First-principles data

- HfW$_{2}$Be$_{2}$C$_{4}$ [R$\bar{3}$m, No. 166], no spin: HSE06 formation energy from the elements -0.4 eV atom⁻¹